compound, symmetry, case, theory, N(E) within ~0.4 eV of EF [states/eV per atom]
trigonal NbMo2S3Se3, P3m1, "neutral sulfur vacancy (site 1 of 3), 36-atom cell", GFN1-xTB (tight binding), 0.398